Relaxed structures from a DFT study of these cases:
- N on O's site with added F near the interface of amorphous HfO2 on amorphous In2O3
- N on O's site near the interface of amorphous HfO2 on amorphous In2O3

They can include metastable forms and reference structures, such as a clean host or a free molecule. Learned potentials proposed many of the starting structures, and made any amorphous part.

A periodic cell (Hf40In52NO157, charge +3), relaxed in r2SCAN:
250
Lattice="11 0 0 0 11 0 0 0 26.2338" pbc="T T T"
O 7.686 3.627 0.064
O 4.206 6.18 0.302
O 9.616 6.996 0.348
Hf 7.784 8.019 0.342
Hf 5.958 5.159 0.358
In 2.107 5.455 0.39
O 5.784 9.296 0.381
O 10.743 4.422 0.515
O 1.036 0.782 0.618
In 9.729 0.085 0.69
O 7.661 0.857 0.755
O 2.613 3.517 1.06
In 4.019 8.073 1.096
O 2.47 9.517 1.167
In 5.722 0.213 1.511
In 0.654 2.773 1.62
O 7.232 6.484 1.559
O 8.578 9.39 1.644
O 3.783 1.187 1.687
In 0.502 8.357 1.719
O 2.065 6.916 1.946
O 9.903 1.693 2.094
In 7.968 2.562 2.139
In 9.852 5.476 2.139
O 5.46 4.587 2.203
In 2.173 0.139 2.536
O 6.045 2.033 2.664
In 4.099 3.107 2.801
O 4.685 7.593 3.041
O 0.607 4.489 3.052
O 8.441 4.324 3.213
O 10.629 7.119 3.227
O 0.508 9.977 3.236
In 6.237 6.187 3.353
O 1.284 1.783 3.512
In 7.75 9.634 3.529
O 5.733 10.269 3.497
In 1.871 6.143 3.835
O 8.149 0.812 3.884
In 10.266 0.854 4.159
O 3.195 4.469 4.321
O 7.487 7.641 4.349
In 6.199 1.127 4.624
In 4.375 8.887 4.619
O 4.318 2.154 4.726
O 2.944 10.502 4.758
In 1.223 3.47 4.864
O 9.306 9.65 4.878
In 9.598 7.565 4.964
O 2.48 7.773 5.146
O 6.314 5.164 5.184
O 10.196 2.731 5.295
In 8.413 3.899 5.35
In 1.122 9.493 5.258
O 1.006 5.527 5.743
In 4.801 3.896 5.903
O 6.832 2.676 6.011
O 8.957 5.874 5.985
O 0.087 0.19 6.156
In 3.367 0.997 6.231
O 5.098 7.993 6.348
O 5.466 0.073 6.419
In 6.886 6.778 6.376
O 10.894 8.448 6.626
O 1.796 2.445 6.668
In 2.604 6.56 6.965
In 9.293 10.064 6.959
O 7.76 8.54 7.249
In 10.569 5.46 7.319
In 10.727 1.982 7.361
O 4.191 5.251 7.436
O 4.378 2.38 7.548
O 8.85 0.926 7.847
In 6.473 1.587 7.808
O 9.545 3.703 7.759
In 5.809 9.416 7.765
O 1.464 4.944 8.284
O 7.354 5.726 8.414
O 2.903 10.844 8.401
In 2.814 3.394 8.523
O 2.054 7.586 8.681
O 10.229 6.9 8.804
In 0.379 8.755 8.801
N 3.808 10.089 8.874
In 8.216 7.59 9.118
O 6.564 10.895 9.114
In 5.421 5.605 9.234
O 5.73 7.83 9.19
O 9.44 9.515 9.213
O 6.612 2.982 9.337
O 1.182 2.153 9.402
In 8.455 4.021 9.567
In 8.442 0.287 9.973
In 1.01 6.014 9.979
O 4.085 4.193 10.12
O 3.817 10.013 10.119
O 10.231 4.789 10.495
In 2.035 0.603 10.55
O 0.98 9.858 10.624
O 9.267 2.079 10.686
In 5.416 2.674 11.078
In 0.167 3.028 11.092
O 7.792 7.687 11.143
In 5.151 8.201 11.138
O 3.195 7.327 11.293
O 3.593 1.614 11.411
O 5.554 6.133 11.409
O 7.472 4.314 11.501
O 0.248 7.252 11.478
O 1.635 4.744 11.662
O 6.736 1.28 12.015
In 3.648 5.38 11.998
In 9.529 8.387 11.972
O 8.788 10.384 11.986
In 1.771 8.558 12.097
O 0.942 1.403 12.43
In 8.248 2.725 12.548
In 7.374 6.105 12.561
In 10.901 5.558 12.842
O 10.216 3.619 13.022
O 4.59 3.662 13.006
O 5.689 8.903 13.027
In 10.377 0.068 13.232
In 6.984 10.53 13.192
In 2.915 2.365 13.257
O 9.264 6.819 13.404
O 0.043 9.107 13.376
O 3.062 9.113 13.596
O 9.16 1.554 14.07
O 3.886 6.046 14.113
O 7.112 3.425 14.302
O 1.603 3.733 14.268
O 6.535 6.079 14.482
O 3.609 1.013 14.662
Hf 10.998 2.64 14.729
O 0.672 6.368 14.651
Hf 4.456 8.096 14.739
O 8.684 9.266 14.687
Hf 5.369 4.344 14.844
In 2.175 10.453 14.915
O 6.809 0.392 15.117
O 0.441 0.582 15.06
Hf 10.357 8.03 15.178
Hf 2.334 5.486 15.479
Hf 7.869 2.201 15.744
O 6.144 8.449 15.745
O 1.154 8.785 15.72
O 9.599 3.623 15.754
O 3.57 3.868 15.904
O 3.815 9.723 16.114
Hf 4.872 0.618 16.26
O 9.167 6.51 16.267
O 3.288 7.159 16.272
O 5.853 2.567 16.389
Hf 7.115 6.849 16.403
Hf 8.037 10.035 16.455
O 9.093 0.8 16.626
O 0.813 2.408 16.685
O 5.708 5.351 16.687
O 9.999 9.341 16.912
O 1.68 5.035 17.34
Hf 9.321 4.753 17.383
Hf 2.231 8.49 17.398
Hf 0.017 0.735 17.484
O 6.236 10.704 17.476
O 8 3.214 17.597
O 3.605 1.167 17.672
Hf 2.517 3.113 17.677
O 7.762 8.36 17.713
O 1.486 10.393 17.854
Hf 6.192 3.984 18.041
O 0.616 7.457 18.134
O 7.586 5.634 18.258
O 4.339 3.463 18.57
O 10.568 4.434 18.837
Hf 9.886 8.591 18.837
O 8.473 10.322 18.867
O 1.452 1.633 19.008
O 10.027 1.524 19.105
Hf 6.552 9.653 19.137
O 3.14 9.035 19.19
Hf 2.888 0.12 19.404
Hf 1.176 5.796 19.376
O 5.813 7.826 19.365
O 3.102 6.28 19.531
O 2.09 3.869 19.645
O 9.009 7.178 19.917
O 4.952 10.694 19.933
O 6.115 4.396 20.121
Hf 0.2 2.887 20.181
Hf 7.106 6.362 20.243
O 10.507 9.852 20.266
Hf 8.917 0.526 20.499
Hf 3.999 7.655 20.495
Hf 4.084 3.606 20.554
O 7.207 1.743 20.673
O 0.477 7.351 20.66
O 3.651 1.649 20.836
O 7.182 10.178 21.11
O 0.26 4.838 21.232
O 1.916 10.694 21.242
O 8.419 5.061 21.265
O 9.565 2.411 21.444
O 5.443 6.614 21.458
Hf 5.628 0.709 21.579
Hf 0.826 9.032 21.747
Hf 9.882 6.456 21.845
Hf 7.449 3.446 21.89
O 1.084 2.383 22.006
O 3.181 4.641 21.99
O 7.78 7.499 22.048
O 2.757 8.051 22.041
O 5.374 2.795 22.199
O 9.342 0.022 22.439
O 10.006 8.421 22.659
Hf 2.502 1.014 22.82
O 4.267 10.853 22.779
Hf 8.071 9.447 22.939
Hf 1.334 4.348 23.013
O 6.442 4.768 23.215
O 0.706 6.394 23.218
Hf 10.238 1.679 23.351
Hf 6.366 6.802 23.391
O 6.8 0.32 23.578
Hf 4.439 4.328 23.645
O 6.145 8.838 23.628
O 8.255 2.865 23.661
O 2.982 2.756 23.828
O 4.444 6.412 23.791
O 0.839 0.512 23.875
O 9.297 6.117 23.896
O 1.128 8.949 23.862
Hf 2.585 7.263 23.987
O 10.863 3.506 24.088
O 2.512 5.131 24.526
Hf 5.017 10.225 24.602
Hf 10.478 7.696 24.724
O 8.602 8.817 24.834
O 3.159 0.383 24.884
O 3.473 8.844 25.035
O 9.314 1.061 25.082
Hf 7.357 1.688 25.128
In 9.307 4.47 25.16
O 6.816 6.586 25.359
O 5.036 3.676 25.477
Hf 1.683 10.167 25.487
O 5.463 0.966 25.683
O 1.274 7.2 25.687
In 3.557 2.149 25.938
O 10.855 9.412 26.225

A periodic cell (Hf40In52NO157, charge +4, net moment 1 μB), relaxed in HSE06:
250
Lattice="11 0 0 0 11 0 0 0 26.2338" pbc="T T T"
O 10.955 9.517 0.097
Hf 5.972 5.129 0.336
O 4.333 6.306 0.326
O 9.62 6.979 0.334
Hf 7.759 7.995 0.324
In 2.391 5.547 0.423
O 5.839 9.308 0.405
O 1.429 1.032 0.543
O 7.693 0.886 0.699
O 10.042 3.979 0.715
In 9.572 10.954 0.655
O 2.591 3.603 1.118
O 2.62 9.606 1.142
In 4.154 8.16 1.18
O 7.303 6.392 1.544
In 5.898 0.229 1.593
In 0.62 2.786 1.579
In 0.693 8.389 1.714
O 8.489 9.361 1.688
O 4 1.281 1.802
In 8.137 2.778 1.882
O 2.28 6.997 1.987
O 9.874 1.489 2.132
In 9.782 5.554 2.075
O 5.479 4.52 2.208
In 2.305 0.227 2.502
O 6.514 1.927 2.831
In 4.114 3.128 2.865
O 0.599 4.525 2.943
O 10.784 7.067 3.102
O 4.87 7.59 3.073
O 0.683 10.03 3.122
O 8.442 4.371 3.252
O 1.354 1.867 3.424
In 6.356 6.087 3.37
O 5.975 10.207 3.533
In 7.968 9.347 3.699
In 1.89 6.147 3.796
In 10.357 0.902 4.078
O 3.113 4.476 4.371
O 7.719 7.389 4.366
In 4.47 8.892 4.609
In 6.383 1.041 4.705
O 4.448 2.2 4.718
O 9.803 9.065 4.723
O 3.045 10.491 4.698
O 8.382 0.182 4.829
In 1.143 3.516 4.798
In 10.022 7.09 5.067
O 2.523 7.745 5.146
O 10.204 2.741 5.201
O 6.302 5.145 5.242
In 1.172 9.486 5.152
In 8.397 3.817 5.361
O 0.717 5.717 5.656
O 0.206 0.241 5.839
In 4.728 3.984 5.905
O 6.909 2.599 6.076
O 8.967 5.697 6.122
In 3.405 1.008 6.185
O 5.373 8.096 6.246
O 5.448 0.146 6.43
In 7.037 6.795 6.366
O 1.803 2.485 6.575
In 9.402 10.03 6.564
O 0.174 8.656 6.807
In 2.356 6.617 7.006
O 7.94 8.591 7.276
In 10.909 1.838 7.35
O 4.064 5.369 7.395
O 4.317 2.508 7.479
In 10.387 5.163 7.616
O 9.412 3.338 7.695
In 5.938 9.473 7.731
In 6.26 1.661 7.839
O 9.86 0.265 8.182
O 1.403 4.958 8.171
O 2.992 10.879 8.169
O 7.314 5.712 8.375
In 2.781 3.472 8.515
N 3.933 10.02 8.622
O 10.175 6.888 8.718
O 1.95 7.539 8.794
In 0.305 8.837 8.869
O 6.943 10.998 8.866
O 5.82 7.873 9.141
In 5.377 5.666 9.177
In 8.192 7.541 9.173
O 6.47 3.046 9.325
O 1.261 2.168 9.375
In 8.381 3.839 9.569
O 9.463 9.172 9.876
O 3.98 10.065 9.941
In 8.706 0.138 9.991
In 0.944 6.036 9.964
O 4.014 4.28 10.062
O 10.287 4.58 10.057
In 2.325 0.543 10.218
O 1.07 9.983 10.529
O 9.224 2.042 10.695
In 5.03 8.24 11.025
In 5.328 2.816 11.105
In 0.17 2.976 11.112
O 7.709 7.579 11.189
O 5.46 6.153 11.33
O 3.121 7.398 11.338
O 3.537 1.702 11.359
O 7.443 4.305 11.468
O 0.194 7.219 11.498
O 1.56 4.784 11.606
In 9.431 8.418 11.932
O 6.569 1.434 12.045
In 3.566 5.46 11.986
In 1.661 8.652 12.025
O 8.571 10.427 12.132
In 8.201 2.719 12.536
In 7.318 6.082 12.543
O 0.868 1.689 12.735
O 10.12 3.749 12.937
In 10.937 5.626 12.943
O 5.509 8.998 12.895
O 4.491 3.735 12.981
In 6.676 10.664 13.087
In 2.839 2.407 13.215
O 10.975 9.107 13.332
O 9.244 6.856 13.428
O 2.929 9.204 13.54
In 9.942 10.832 13.728
O 9.125 1.652 14.085
O 3.809 6.121 14.086
O 1.556 3.912 14.246
O 7.046 3.351 14.29
O 6.51 5.967 14.432
O 3.563 1.067 14.633
Hf 0.018 2.667 14.594
Hf 4.324 8.156 14.646
O 8.743 9.333 14.734
Hf 5.341 4.296 14.831
O 0.642 6.402 14.755
In 2.089 10.534 14.836
O 6.77 0.376 15.085
O 0.343 0.587 15.168
Hf 10.31 7.971 15.219
Hf 2.334 5.508 15.499
O 6.079 8.407 15.511
O 9.58 3.597 15.746
O 1.062 8.89 15.728
Hf 7.857 2.195 15.751
O 3.534 3.869 15.896
O 3.727 9.779 16.074
Hf 4.826 0.643 16.242
O 9.052 6.473 16.244
O 3.251 7.227 16.249
Hf 7.009 6.84 16.34
O 5.818 2.571 16.386
Hf 7.974 10.001 16.497
O 9.062 0.74 16.631
O 0.846 2.476 16.606
O 5.656 5.329 16.662
O 9.834 9.082 16.993
Hf 2.219 8.584 17.34
Hf 9.276 4.745 17.354
O 1.726 5.069 17.388
Hf 0.018 0.851 17.455
O 6.204 10.761 17.472
O 7.963 3.213 17.592
O 7.405 8.367 17.64
O 3.539 1.155 17.657
Hf 2.502 3.134 17.67
Hf 6.159 3.984 18.037
O 1.325 10.395 17.965
O 0.689 7.462 18.133
O 7.524 5.629 18.257
O 4.318 3.45 18.586
O 10.552 4.473 18.818
O 8.471 10.234 18.886
O 1.413 1.689 18.978
Hf 10.05 8.597 18.964
O 9.985 1.558 19.095
Hf 6.517 9.662 19.122
O 3.122 9.046 19.175
Hf 2.841 0.142 19.408
Hf 1.191 5.807 19.354
O 5.765 7.869 19.483
O 3.116 6.238 19.629
O 2.062 3.882 19.666
O 8.972 7.227 19.893
O 4.917 10.741 19.9
O 6.088 4.404 20.128
Hf 0.158 2.928 20.177
Hf 7.076 6.383 20.219
O 10.495 9.936 20.382
Hf 8.906 0.519 20.495
Hf 3.967 7.674 20.526
Hf 4.039 3.659 20.557
O 0.405 7.449 20.621
O 7.194 1.762 20.683
O 3.607 1.681 20.841
O 7.151 10.198 21.117
O 0.229 4.884 21.246
O 8.372 5.096 21.283
O 1.915 10.707 21.258
O 9.557 2.41 21.444
Hf 5.598 0.727 21.528
O 5.415 6.582 21.484
Hf 9.848 6.489 21.837
Hf 0.81 9.076 21.815
Hf 7.395 3.469 21.875
O 1.046 2.412 22.02
O 3.136 4.652 22.031
O 7.761 7.514 22.058
O 2.713 8.078 22.069
O 5.333 2.81 22.2
O 9.291 0.05 22.464
O 9.982 8.427 22.698
O 4.287 10.854 22.749
Hf 2.527 1.06 22.796
Hf 8.052 9.448 22.948
Hf 1.301 4.365 23.037
O 0.695 6.438 23.234
Hf 10.255 1.68 23.335
O 6.411 4.742 23.287
Hf 6.328 6.788 23.373
O 6.781 0.291 23.588
O 8.245 2.856 23.638
Hf 4.385 4.322 23.673
O 6.175 8.818 23.695
O 0.864 0.496 23.843
O 4.414 6.419 23.817
O 2.908 2.791 23.851
O 9.304 6.105 23.9
O 1.094 8.939 23.93
Hf 2.566 7.287 24.002
O 10.845 3.513 24.138
O 2.479 5.169 24.557
Hf 5.024 10.26 24.592
Hf 10.478 7.664 24.747
O 3.212 0.419 24.813
O 8.653 8.857 24.898
O 3.459 8.89 25.002
O 9.335 1.063 25.083
Hf 7.343 1.635 25.066
In 9.171 4.407 25.06
O 6.842 6.558 25.35
Hf 1.746 10.22 25.461
O 4.843 3.735 25.551
O 5.471 0.958 25.726
O 1.268 7.172 25.774
In 3.444 2.119 26.018
O 7.481 3.588 26.175

A periodic cell (Hf40In52NO157, charge +3), relaxed in HSE06:
250
Lattice="11 0 0 0 11 0 0 0 26.2338" pbc="T T T"
O 10.925 9.489 0.043
O 9.551 6.921 0.244
Hf 5.948 5.133 0.315
O 4.304 6.298 0.294
Hf 7.733 7.993 0.297
In 2.355 5.537 0.417
O 5.812 9.296 0.371
O 1.403 0.998 0.521
O 10.086 3.958 0.622
In 9.573 10.953 0.649
O 7.672 0.862 0.674
O 2.592 3.583 1.074
O 2.597 9.601 1.117
In 4.134 8.145 1.19
In 0.623 2.768 1.542
O 7.189 6.454 1.509
In 5.883 0.213 1.597
In 0.704 8.429 1.698
O 8.489 9.345 1.662
O 3.989 1.268 1.777
In 8.104 2.769 1.861
In 9.831 5.516 1.967
O 2.267 7.001 1.968
O 9.853 1.511 2.097
O 5.479 4.501 2.178
In 2.293 0.218 2.512
O 6.514 1.903 2.835
In 4.094 3.126 2.843
O 0.618 4.546 2.884
O 10.723 7.086 2.966
O 4.803 7.575 3.095
O 0.62 10.061 3.094
O 8.433 4.414 3.162
In 6.304 6.099 3.346
O 1.336 1.886 3.404
O 5.968 10.19 3.533
In 7.999 9.367 3.688
In 1.923 6.172 3.8
In 10.323 0.938 4.061
O 7.68 7.41 4.337
O 3.109 4.476 4.357
In 4.447 8.914 4.62
In 6.377 1.012 4.721
O 4.467 2.203 4.693
O 3.001 10.504 4.656
O 8.381 0.155 4.802
In 1.105 3.543 4.77
In 9.873 6.988 4.843
O 9.844 8.999 4.801
O 10.142 2.789 5.196
O 6.294 5.13 5.209
O 2.492 7.76 5.174
In 1.108 9.486 5.153
In 8.305 3.839 5.259
O 0.633 5.736 5.587
O 0.171 0.293 5.818
In 4.699 3.993 5.894
In 3.356 1.059 6.097
O 6.92 2.564 6.087
O 8.871 5.697 6.075
O 5.315 8.095 6.285
In 6.992 6.799 6.367
O 5.37 0.12 6.471
O 1.774 2.504 6.566
In 9.43 10.023 6.614
In 2.433 6.667 7.045
O 0.264 8.895 6.975
In 10.841 1.89 7.306
O 7.911 8.599 7.293
In 10.443 5.272 7.414
O 4.105 5.384 7.4
O 4.29 2.495 7.469
O 9.532 3.473 7.817
In 5.941 9.472 7.751
In 6.241 1.673 7.858
O 9.633 0.43 8.127
O 1.409 4.977 8.15
O 7.332 5.734 8.425
In 2.764 3.456 8.519
O 3.054 10.95 8.524
O 10.199 6.88 8.699
O 2.012 7.529 8.867
O 6.803 0.001 8.979
In 0.37 8.831 8.983
N 3.944 10.198 8.96
In 5.371 5.665 9.172
In 8.223 7.554 9.163
O 5.768 7.89 9.165
O 6.503 3.079 9.324
O 1.251 2.215 9.44
In 8.407 3.946 9.567
In 0.907 6.006 9.937
O 9.467 9.219 9.869
In 8.643 0.184 9.987
O 4.01 4.277 10.075
O 3.971 10.066 10.181
O 10.206 4.736 10.389
In 2.097 0.706 10.634
O 1.109 9.957 10.644
O 9.228 2.068 10.708
In 5.388 2.86 11.109
In 0.14 3.026 11.115
In 5.228 8.169 11.14
O 7.668 7.637 11.196
O 3.68 1.663 11.443
O 5.521 6.085 11.361
O 3.263 7.444 11.43
O 7.451 4.294 11.504
O 0.227 7.278 11.458
O 1.591 4.83 11.633
In 9.449 8.44 11.905
In 3.59 5.465 11.98
O 6.602 1.45 12.078
In 1.727 8.598 12.099
O 8.575 10.427 12.155
O 1.041 1.616 12.507
In 8.238 2.719 12.543
In 7.368 6.072 12.56
In 10.906 5.617 12.841
O 10.175 3.697 13.009
O 4.537 3.763 13.003
O 5.584 8.972 13.028
In 6.681 10.692 13.107
In 2.92 2.418 13.259
O 9.254 6.844 13.38
O 10.97 9.073 13.37
O 2.976 9.171 13.62
In 9.907 10.789 13.771
O 9.136 1.64 14.095
O 3.871 6.097 14.133
O 7.078 3.426 14.316
O 1.596 3.821 14.273
O 6.552 6.057 14.473
Hf 0.02 2.652 14.641
O 3.585 1.05 14.673
O 0.659 6.376 14.671
Hf 4.382 8.146 14.727
Hf 5.353 4.373 14.834
O 8.723 9.276 14.765
In 2.127 10.509 14.899
O 6.785 0.391 15.111
O 0.373 0.575 15.095
Hf 10.362 7.962 15.196
Hf 2.332 5.496 15.485
Hf 7.853 2.221 15.747
O 6.101 8.432 15.721
O 1.109 8.826 15.721
O 9.62 3.603 15.76
O 3.563 3.887 15.907
O 3.763 9.76 16.115
Hf 4.844 0.636 16.267
O 9.131 6.499 16.268
O 3.249 7.198 16.278
O 5.837 2.563 16.411
Hf 7.072 6.846 16.39
Hf 7.992 10.031 16.513
O 9.065 0.779 16.605
O 0.84 2.408 16.629
O 5.682 5.355 16.68
O 9.965 9.32 16.958
O 1.672 5.045 17.348
Hf 9.307 4.743 17.364
Hf 2.199 8.526 17.384
Hf 0.009 0.769 17.462
O 6.198 10.697 17.48
O 7.981 3.223 17.589
O 3.581 1.181 17.681
Hf 2.497 3.124 17.666
O 7.698 8.347 17.723
O 1.451 10.416 17.871
Hf 6.163 3.981 18.03
O 0.601 7.46 18.128
O 7.552 5.625 18.248
O 4.313 3.478 18.574
O 10.55 4.441 18.83
Hf 9.879 8.587 18.854
O 8.431 10.315 18.859
O 1.421 1.656 18.983
O 10.003 1.525 19.088
Hf 6.513 9.647 19.144
O 3.11 9.037 19.188
Hf 2.853 0.129 19.397
Hf 1.159 5.798 19.362
O 5.773 7.829 19.386
O 3.08 6.271 19.546
O 2.063 3.872 19.644
O 8.981 7.161 19.909
O 4.923 10.705 19.913
O 6.093 4.383 20.119
Hf 0.171 2.894 20.173
Hf 7.08 6.358 20.219
O 10.467 9.858 20.28
Hf 8.901 0.521 20.487
Hf 4.044 3.619 20.55
Hf 3.962 7.655 20.494
O 0.439 7.366 20.646
O 7.186 1.739 20.665
O 3.61 1.654 20.83
O 7.158 10.174 21.104
O 0.233 4.841 21.236
O 1.882 10.693 21.23
O 8.373 5.06 21.263
O 9.551 2.388 21.428
O 5.411 6.592 21.444
Hf 5.605 0.701 21.553
Hf 9.855 6.45 21.818
Hf 0.794 9.036 21.755
Hf 7.39 3.447 21.86
O 1.047 2.383 21.999
O 3.142 4.646 21.991
O 7.743 7.5 22.032
O 2.713 8.053 22.037
O 5.333 2.78 22.189
O 9.317 0.013 22.43
O 9.977 8.4 22.655
O 4.265 10.82 22.73
Hf 2.513 1.03 22.783
Hf 8.06 9.423 22.927
Hf 1.306 4.339 23.025
O 6.394 4.739 23.231
O 0.686 6.403 23.228
Hf 10.242 1.661 23.329
Hf 6.316 6.785 23.355
O 6.764 0.299 23.54
O 8.232 2.844 23.62
Hf 4.377 4.314 23.654
O 6.168 8.816 23.667
O 0.851 0.495 23.842
O 2.902 2.779 23.809
O 9.283 6.092 23.849
O 4.403 6.412 23.781
O 1.086 8.929 23.881
Hf 2.55 7.275 23.98
O 10.83 3.5 24.093
O 2.482 5.153 24.535
Hf 5.005 10.233 24.587
Hf 10.462 7.651 24.716
O 3.198 0.408 24.79
O 8.638 8.848 24.853
In 9.155 4.41 25.023
O 3.44 8.881 24.973
O 9.31 1.037 25.054
Hf 7.323 1.627 25.054
O 6.836 6.536 25.307
Hf 1.723 10.21 25.439
O 4.85 3.716 25.513
O 5.458 0.941 25.696
O 1.248 7.161 25.743
In 3.452 2.099 26.003
O 7.475 3.582 26.15

A periodic cell (FHf40In52NO157, charge -2), relaxed in r2SCAN:
251
Lattice="11 0 0 0 11 0 0 0 26.2338" pbc="T T T"
O 0.127 4.495 0.13
O 10.891 9.424 0.062
Hf 5.325 5.485 0.216
O 9.484 7.049 0.196
O 5.848 9.454 0.222
Hf 7.763 8.143 0.259
In 9.817 0.2 0.533
O 1.107 0.766 0.534
O 7.735 0.827 0.653
O 3.757 6.553 0.705
In 1.663 5.767 0.874
O 2.793 3.663 0.983
O 2.78 9.592 1.182
In 0.777 2.883 1.315
In 5.779 0.337 1.364
O 3.807 1.217 1.578
In 4.45 8.372 1.584
O 8.698 9.394 1.657
O 9.927 1.947 1.753
In 7.98 2.908 1.942
O 6.593 7.462 1.912
O 5.584 4.731 2.032
In 10.676 8.557 2.138
O 1.248 7.256 2.396
In 2.168 0.14 2.491
O 6.117 2.088 2.489
In 4.217 3.115 2.619
O 0.86 4.652 2.638
O 8.397 4.821 2.77
O 1.391 1.966 3.233
O 5.704 10.146 3.166
O 0.264 10.288 3.268
In 6.711 5.849 3.435
In 7.491 8.937 3.383
O 4.156 7.74 3.56
In 10.197 5.464 3.65
O 9.541 7.566 3.67
In 10.281 1.377 3.787
O 8.252 2.048 3.905
O 3.368 4.691 4.06
In 2.387 6.702 4.059
In 6.463 0.974 4.473
In 1.493 3.669 4.509
O 2.805 10.671 4.502
O 4.464 2.224 4.577
O 10.382 3.414 4.613
O 6.924 7.434 4.796
O 8.007 10.342 4.803
In 4.383 9.266 4.997
O 0.894 5.677 5.193
O 6.539 4.729 5.327
In 8.446 3.521 5.547
In 1.014 9.944 5.48
O 2.295 8.161 5.625
O 10.644 0.696 5.689
In 4.61 4.016 5.671
O 9.187 5.565 5.687
In 9.03 7.65 5.761
O 5.232 0.011 6.002
In 3.333 1.064 6.14
O 7.474 1.843 6.324
O 1.941 2.824 6.403
O 10.356 9.085 6.518
In 8.88 10.862 6.605
In 6.205 6.553 6.862
O 4.765 8.326 6.881
In 10.843 5.116 6.982
O 4.326 5.621 6.986
O 4.426 2.679 7.328
O 7.694 7.959 7.318
O 9.843 3.253 7.415
In 2.949 7.193 7.406
N 1.867 10.954 7.446
In 0.403 1.663 7.492
In 6.094 1.471 7.781
O 1.755 5.311 8.016
O 7.418 10.764 8.121
O 10.222 6.623 8.285
O 10.057 0.247 8.392
In 5.852 9.388 8.395
In 2.933 3.653 8.463
O 7.447 5.147 8.506
In 0.286 9.408 8.593
O 4.715 0.23 8.822
O 1.78 7.936 8.928
In 8.332 7.108 9.14
O 5.952 7.435 9.184
O 1.532 2.266 9.316
In 8.754 3.482 9.287
In 2.629 0.305 9.542
O 6.717 2.44 9.552
In 0.775 6.109 9.728
O 9.562 8.879 9.731
O 10.484 4.439 9.936
O 4.102 4.301 10.008
In 6.106 4.58 10.036
In 8.615 10.819 9.971
O 6.603 9.915 10.529
O 1.13 10.178 10.562
O 9.386 1.811 10.661
F 3.908 9.66 10.668
In 5.502 0.743 10.785
In 0.356 2.921 11.048
O 3.569 1.33 11.195
O 7.957 7.287 11.218
In 5.582 7.916 11.195
O 7.876 4.25 11.254
O 3.546 7.175 11.269
O 1.676 4.672 11.507
O 0.517 7.172 11.488
In 2.155 8.633 11.552
O 5.777 5.803 11.768
In 9.727 8.267 11.82
In 3.692 5.245 11.925
O 8.937 10.257 12.062
O 6.716 1.057 12.394
In 8.223 2.542 12.368
O 0.947 1.622 12.7
In 7.723 5.803 12.721
O 10.222 3.696 12.864
In 0.265 5.51 12.938
In 3.024 2.165 13.008
In 10.534 0.053 13.116
O 4.436 3.622 13.125
O 5.775 8.674 13.174
In 7.184 10.198 13.289
O 9.53 6.76 13.415
O 0.072 9.083 13.381
O 3.013 8.95 13.482
O 9.246 1.542 13.959
O 7.157 3.404 14.109
O 1.583 3.916 14.223
O 4.015 6.012 14.204
O 3.613 0.917 14.547
Hf 0.089 2.648 14.571
O 6.797 5.928 14.583
Hf 4.437 8.047 14.684
In 2.159 10.333 14.733
Hf 5.389 4.292 14.788
O 0.774 6.411 14.769
O 8.577 9.135 14.756
O 6.863 0.333 15.136
O 0.479 0.535 15.068
Hf 10.405 8.009 15.098
Hf 2.416 5.466 15.523
Hf 7.917 2.191 15.58
O 9.645 3.619 15.636
O 1.156 8.794 15.754
O 3.571 3.8 15.927
O 6.044 8.325 15.856
O 3.789 9.72 16.037
Hf 4.867 0.573 16.158
O 5.88 2.577 16.234
O 9.235 6.514 16.302
O 3.294 7.156 16.326
Hf 7.126 6.807 16.414
Hf 8.05 10.063 16.492
O 9.112 0.818 16.553
O 0.86 2.42 16.587
O 5.671 5.33 16.691
O 10.033 9.412 16.907
Hf 0.07 0.703 17.338
Hf 9.37 4.719 17.284
O 1.733 5.032 17.378
Hf 2.248 8.491 17.393
O 6.184 10.649 17.445
O 8.008 3.207 17.455
O 3.634 1.125 17.602
Hf 2.545 3.083 17.623
O 7.802 8.341 17.746
O 1.507 10.376 17.884
Hf 6.213 3.961 17.982
O 7.615 5.588 18.243
O 0.636 7.467 18.183
O 4.381 3.388 18.539
O 10.59 4.417 18.782
Hf 9.877 8.582 18.782
O 8.422 10.355 18.791
O 1.489 1.629 18.935
O 10.08 1.48 18.997
Hf 6.525 9.621 19.102
O 3.158 8.98 19.227
Hf 2.897 0.1 19.365
Hf 1.192 5.79 19.389
O 5.808 7.783 19.411
O 2.109 3.848 19.619
O 3.135 6.221 19.613
O 9.053 7.135 19.89
O 4.94 10.684 19.886
Hf 0.229 2.871 20.094
O 6.101 4.432 20.078
Hf 7.12 6.36 20.23
O 10.46 9.816 20.241
Hf 8.915 0.544 20.386
O 7.17 1.73 20.545
Hf 4.064 3.593 20.504
Hf 4.012 7.611 20.573
O 0.523 7.351 20.731
O 3.631 1.635 20.783
O 7.152 10.163 21.038
O 0.281 4.871 21.18
O 1.911 10.669 21.196
O 9.558 2.429 21.269
O 8.412 5.078 21.279
Hf 5.608 0.701 21.529
O 5.475 6.611 21.599
Hf 7.419 3.423 21.777
Hf 9.861 6.486 21.85
Hf 0.828 9.04 21.771
O 3.182 4.647 21.949
O 1.075 2.413 21.958
O 7.796 7.546 21.969
O 5.354 2.781 22.124
O 2.772 7.957 22.124
O 9.293 0.058 22.322
O 9.999 8.476 22.67
O 4.238 10.833 22.707
Hf 2.454 0.99 22.808
Hf 8.028 9.499 22.871
Hf 1.275 4.388 23.015
Hf 10.208 1.722 23.213
O 6.461 4.7 23.194
O 0.49 6.353 23.329
O 8.162 2.641 23.409
O 6.76 0.225 23.47
Hf 6.609 6.694 23.465
Hf 4.418 4.335 23.578
O 0.776 0.512 23.736
O 6.179 8.727 23.654
O 2.973 2.744 23.808
O 10.649 3.608 23.886
O 8.975 6.257 23.862
O 1.158 8.938 23.874
Hf 2.641 7.236 24.102
O 4.657 6.32 24.182
O 2.535 5.177 24.4
Hf 5.037 10.221 24.526
Hf 10.464 7.814 24.729
O 3.116 0.334 24.847
O 8.591 8.997 24.817
O 9.35 1.051 24.935
O 3.555 8.838 24.945
Hf 7.417 1.721 25.052
In 9.399 4.754 25.302
O 5.471 1.073 25.521
O 4.956 3.798 25.475
O 6.819 6.541 25.596
Hf 1.819 9.983 25.638
O 1.298 7.31 25.686
In 3.525 2.151 25.868
O 7.894 3.511 26.077
